Formula & Symmetry & System & Functional & Remark & Electron affinity [eV] \\
\hline
Cd2 Pb2 Se5 Sn1 & R-3m, #166 & (100)-oriented surface, t_film = 10.7 Å & HSEsol & - & 4.15 \\
cadmium diiodide (CdI2) & R-3m, #166 & 2D slab, 2 layers thick & HISS & - & 3.60 \\
Ba2 Li2 S5 Th1 & C2/m, #12 & (100)-oriented surface, t_film = 12.0 Å & HSE06 & - & 2.48 \\
magnesium carbodiimide (MgCN2) & R-3m, #166 & (11-20)-oriented surface, t_film = 9.8 Å & MGGAC & - & 1.27 \\
Fr1 Ga1 S2 & C2/c, #15 & (001)-oriented surface, t_film = 10.9 Å & HSE06 & - & 2.22 \\
RbNiBr3 & P63/mmc & (10-10) surface, 18.8 Å film & HSE06 & not the ground state & 2.84 \\
B1 C3 K2 N3 & Fdd2, #43 & (010)-oriented surface, t_film = 6.6 Å & LDA & - & 1.53 \\
Cd1 Te3 Zn2 & Imm2, #44 & (010)-oriented surface, t_film = 19.7 Å & LDA & - & 4.31 \\